Calculated properties

Compound  Case  Theory  Remark  log10(k_f/s⁻¹) at 200 °C  log10(k_f/s⁻¹) at 300 °C  log10(k_f/s⁻¹) at 400 °C  log10 of the reactive uptake coefficient at 300 °C, excluding site blocking by the layer
reaction Ni(CH2CHCH2)2* → Ni(CH2CHCH2)(CH2CCH2)* + H* on Ni-terminated δ-Ni2Si(100) (axes b < a < c) precovered with 5.7 Cl per nm²  1.05 nm² cell  harmonic transition-state theory on rev-vdW-DF2  this method missed its lab check on clean surfaces' barriers; the layer rearranges into a higher form than its reference, and a lower one may exist; DFT didn't follow the whole path; may be too fast, as any rise to the separated fragments isn't counted  2.5  4.4  5.7  -0.5